Calculated properties

Calculations on randomly distributed Ta vacancies in hexagonal tantalum disilicide (TaSi₂) (P6₂22, no. 180) (concentration 37% on the tantalum sublattice, 12.2 per 100 sites overall) with r2SCAN on PBEsol geometries yield a density of states at the Fermi level of 0.32 states/(eV atom). With HSE06 on r2SCAN+rVV10 geometries, we obtain for w-GaN:In with In at 8.33% of cation sites ((0001) thin film under -3% biaxial strain, one quasirandom Ga₄₄In₄N₄₈ supercell) (remark: this method missed its lab check) a theoretical bandgap energy (counting any defect levels) of 3.00 eV. With rev-vdW-DF2//r2SCAN+rVV10, we obtain for the reaction Ru(tmm)(CO)3 → Ru(tmm)(CO)2* + CO* (Ru(tmm)(CO)3 = tricarbonyl(trimethylenemethane)ruthenium) at a full inhibitor layer of pivalic acid (bound by tBuCOOH → C5H9O2* + ½ H2; 3.4 per nm²) on clean copper (111) surface (slab cell with a surface area of 1.48 nm²) (remark: not checked against measurements; the inhibitors move aside, over an unknown barrier) a reaction energy from the separated reactants to the adsorbed products of 1.33 eV. With r2SCAN ΔSCF on r2SCAN+rVV10 geometries, we obtain for a Hf atom (bonded to 2 Cl and 10 C) of gaseous dichlorobis(cyclopentadienyl)hafnium (HfCp2Cl2) (free molecule) (remark: its lab check passed, but lacked some of these elements; less sure for a transition metal in a compound) a Hf 4f7/2 XPS peak shift in binding energy, referenced to Hf with 4 bonded Cl neighbours in HfCl₄ vapour of -2.06 eV, a ΔBE_initial(Hf 4f7/2) vs. Hf bonded to 4 Cl in HfCl₄(g) of -1.47 eV and a final-state effect on the Hf 4f7/2 core-electron binding energy shift from Hf bonded to 4 Cl in gaseous HfCl₄ of -0.59 eV. With DFT (r2SCAN), we obtain for an O atom (bonded to 4 In; 3.45 Å from the defect) at interstitial H (charge +1; as a hydroxyl; nearest metals Zn at 2.6 Å, Ga at 2.7 Å, Zn at 2.8 Å, Zn at 2.8 Å and In at 2.9 Å) in amorphous In-Ga-Zn-O (In:Ga:Zn = 5:1:6) (remark: not checked against measurements; a learned potential made the glass; without the cell's charged background, about 0.2 eV higher per unit of positive charge; with the core hole its sign may differ) an initial-state O 1s binding energy relative to the average for oxygen in the defect-free film of 0.77 eV and a change in the atom's initial-state O 1s binding energy on introducing the defect of 0.12 eV. Calculations on thermal ALD of RuAl on Al-terminated RuAl(100) from Ru(acac)2(CO)2, then Al(CH3CH(CH2)CH3)3 (doses: 10 Pa for 2 s then 100 Pa for 10 s, with 5 s purges, acac: acetylacetonate) with a mean-field microkinetic model on RPBE//rev-vdW-DF2 (worse than guessing on published processes) (remark: this model missed its lab check; the model has no sink for the precursor's carbon, so any that stays limits growth; no growth of RuAl, with solid C favoured; that may be false, as this functional puts deposition too far uphill) yield a net per-cycle Al growth at 100 °C of 0.00 atoms/nm², a net per-cycle Ru growth at 100 °C of 0.00 atoms/nm², a net per-cycle Al growth at 200 °C of 0.00 atoms/nm² and a net per-cycle Ru growth at 200 °C of 0.00 atoms/nm². Calculations on single Nb atom on freestanding pristine monolayer 1H-NbS₂ with RPBE on rev-vdW-DF2 geometries (remark: the same calculation in r2SCAN+rVV10 missed its lab check) yield an E_bind at the most favourable binding site, free-atom reference, positive when bound of 6.36 eV and an energy at the penetration transition state, referenced to the free atom of -3.71 eV. With RPBE//r2SCAN+rVV10, we obtain for the removal of one surface atom as RuO3(g) on O-adsorbed Ru(101̄0) (θ = 13.1 O/nm², initially adsorbate-free surface) (A = 0.92 nm² per surface cell) (remark: not checked against measurements; an upper bound; r2SCAN+rVV10's magnetism here may be an artefact) a minimum removal energy over the sites sampled, any ligands coming from the surface of 3.66 eV. Calculations on a Te_O center in monoclinic gallium sesquioxide (O site in a shell of 3 Ga, mean radius 1.91 Å, charge states +6 and +5 with net moments of 0 μB and 1 μB respectively, the +6 state being metastable) with hybrid DFT (HSE06) (remark: it has rearranged away from the named sites; the same atoms are lower as another defect; one charge is never the lowest (negative U); an unsure charge correction) yield a (6+/5+) CTL above the VBM of 1.50 eV and a (6+/5+) CTL below the CBM of 2.71 eV. Calculations on anatase (TiO₂)_8 containing 1 substitutional Si at Ti positions ((001)-oriented film under 0% biaxial strain, space group P4̄2m, axes of the ideal anatase cell with a ≤ b) with PBEsol on r2SCAN+rVV10 geometries (remark: not checked against measurements) yield an a-axis Born effective charge averaged over the O atoms of -3.04 e, a mean Born effective charge Z*bb of O of -3.04 e and an average Born effective charge of O along the c axis of -2.71 e. With r2SCAN molecular dynamics, we obtain for the recoil ejection of H from the surface of Si(100)-(2×1), with one NH2 and one H on each dimer, and every NH2 on the same side of the row (momentum imparted along the outward normal to the topmost atom, H, held to the surface by 1 H-N bond, 1.18 nm² surface cell at 0 K) (remark: not checked against measurements) an estimated outward kinetic energy of the ejected H atom after a recoil of 5.447 eV of 0.28 eV and an estimated outward kinetic energy of the ejected H atom after a recoil of 6.814 eV of 1.73 eV. Calculations on a surface Ga atom (bonded to 5 O; 4.4 Å below the adsorbate-free surface's top heavy atom) beside intact adsorbed AlMe2Cl on amorphous InGaZnO4 with 6.9 OH per nm² (coverage 0.86 per nm²) with HSE06 ΔSCF on r2SCAN+rVV10 geometries (remark: its lab check passed, but had no case like this; one small patch, and a learned potential made the glass; the surface is metastable, as it has a lower form; its calibration, in a metal, may not carry over; a bond of the surface opens) yield an EB(Ga 2p3/2) (adsorbate-free surface E_vac = 0, calibrated to one experimental line) of 1122.18 eV. Calculations on gas-phase MgCl⁺ production via e⁻ + MgCl(SH) → MgCl⁺ + SH + 2e⁻ with B2GP-PLYP-D3(BJ)//ωB97X-D3(BJ) (remark: not checked against measurements) yield a thermodynamic threshold energy at 0 K of 11.21 eV. Calculations on Rh interstitial in a-Al₂O₃ (EF at midgap) with DD-PBE0 on r2SCAN geometries (remark: not checked against measurements; a learned potential made the glass) yield an energetically favoured charge state of 1 e. With scalar-relativistic r2SCAN, we obtain for a neutral I atom interacting with a neutral Hg atom in vacuum (lowest state identified, negative values mean the mercury end is negative) an electric dipole moment μ(r = 0.9 Å) of -0.12 D, an electric dipole moment μ(r = 1 Å) of -1.01 D, an electric dipole moment μ(r = 1.1 Å) of -1.54 D, an electric dipole moment μ(r = 1.2 Å) of -1.52 D, an electric dipole moment μ(r = 1.3 Å) of -1.27 D and an electric dipole moment μ(r = 1.4 Å) of -1.01 D. With r2SCAN-D4//PBE0-D3(BJ), we obtain for the gas-phase reaction WO2 → WO + O (remark: not checked against measurements; spin-orbit coupling is treated only roughly; a ground state's spin is unsure) a heat of reaction, ΔH, at 298 K of 706.6 kJ/mol.